- VW (space group Cmmm), (100) face, 6.2 Å film: PET-OMAD-S (machine-learned potential) surface energy 3.66 J/m²
- Ge2STe (space group Cm), (010) face, 6.0 Å film: DFT (PBEsol) surface energy 0.43 J/m²
- NaPb (space group P4/mmm), (110) surface, 11.9 Å film: PBE+SOC (remark: doubtful: it includes the strain energy of another functional's geometry) surface energy 0.31 J/m²
- Ga3P2As (space group Imm2), (010) surface, 11.8 Å film: DFT (PBE) surface energy 0.74 J/m²
- Sc2InN3 (space group P-3m1), (10-10) face, 8.5 Å film: DFT (r2SCAN) (remark: doubtful: it includes the strain energy of another functional's geometry) surface energy 3.02 J/m²
- Hf2Mo2CN (space group Cmmm), (100) face, 7.0 Å film: DFT (PBEsol) surface energy 2.37 J/m²
- RbBr (space group Pm-3m), (110) surface, 11.2 Å film: PBE+D3(BJ) (remark: doubtful: it includes the strain energy of another functional's geometry) surface energy 0.28 J/m²
- KTiPBr (space group R3m), (11-20) face, 7.5 Å film: PET-OMat-S (machine-learned potential) (remark: doubtful: the cells may differ in a second way, such as a distortion that only some of them made, so their differences needn't come from the stated change) surface energy 0.04 J/m²
- InGa5As6 (space group Cm), (010) face, 12.4 Å film: DFT (LDA) (remark: doubtful: it includes the strain energy of another functional's geometry) surface energy 0.76 J/m²
- Ga2AlP2As (space group P3m1), (11-20) face, 5.9 Å film: PBE+D3 (remark: doubtful: it includes the strain energy of another functional's geometry) surface energy 0.98 J/m²
- VNiSi (space group F-43m), (110) face, 9.6 Å film: DFT (PBEsol) surface energy 2.18 J/m²
- zinc-blende HgSe (space group F-43m), (110) face, 4.4 Å film: SevenNet-l3i5 (machine-learned potential) surface energy 0.08 J/m²
- MoGeSi (space group Cmcm), (001) face, 4.6 Å film: DFT (PBE) surface energy 1.81 J/m²
- TaNbP2 (space group Cm), (010) surface, 8.4 Å film: DFT (PBE) surface energy 2.73 J/m²
- TiAl2 (space group Cmmm), (010) face, 6.0 Å film: PET-MAD-S 1.6 (machine-learned potential) surface energy 1.73 J/m²
- TaAsP (space group C2/m), (100) face, 4.0 Å film: DFT (r2SCAN) surface energy 1.14 J/m²
- Ni2GaAs (space group Pmn21), (100) face, 3.4 Å film: DFT (PBE) (remark: doubtful: it includes the strain energy of another functional's geometry) surface energy 0.96 J/m²
- TiGe2O6 (space group C2/c), (001) surface, 7.9 Å film: DFT (PBEsol) surface energy 1.57 J/m²
- LiC (space group Immm), (010) surface, 12.0 Å film: DFT (PBE) (remark: doubtful: it includes the strain energy of another functional's geometry) surface energy 0.88 J/m²
- MgGeAs2 (space group Pna21), (010) face, 12.6 Å film: PBEsol+D3 (remark: doubtful: it includes the strain energy of another functional's geometry) surface energy 0.70 J/m²
- Ca2PbO4 (space group Pbam), (010) face, 9.9 Å film: DFT (PBE) surface energy 0.96 J/m²
- orthorhombic PtSi (space group Pnma), (010) face, 3.6 Å film: MACE-MPA-0 (machine-learned potential) surface energy 1.14 J/m²
- Hf2TiC3 (space group P-3m1), (10-10) face, 11.1 Å film: DFT (r2SCAN) surface energy 4.13 J/m²
- Cu3Au-type NaPb3, (111) face, 8.4 Å film: DFT (PBEsol) surface energy 0.39 J/m²
- HgTe (space group F-43m), (110) surface, 11.5 Å film: DFT (PBE) (remark: doubtful: it includes the strain energy of another functional's geometry) surface energy 0.12 J/m²
- fcc Cu, (111) face, 12.4 Å film: DFT (PBEsol) surface energy 1.59 J/m²; vs lab value: Cu (Fm-3m): mean surface energy 1.78 J/m²
- Mn2AlSb (space group P21), (100) face, 4.9 Å film: DFT (PBE) surface energy 0.80 J/m²
- GaAl7 (space group R-3m), (11-20) face, 6.9 Å film: PET-MAD-S 1.6 (machine-learned potential) surface energy 1.02 J/m²
- marcasite FeTe2 (space group Pnnm), (010) surface, 12.3 Å film: PET-OMat-S (machine-learned potential) surface energy 0.67 J/m²
- rock-salt AgCl, (001) face, 11.2 Å film: PET-OMat-S (machine-learned potential) surface energy 0.11 J/m²
- Zn3SSe2 (space group P3m1), (11-20) surface, 6.0 Å film: DFT (LDA) (remark: doubtful: it includes the strain energy of another functional's geometry) surface energy 0.63 J/m²
- HfTiC (space group R3m), (11-20) surface, 7.9 Å film: DFT (LDA) (remark: doubtful: it includes the strain energy of another functional's geometry) surface energy 3.28 J/m²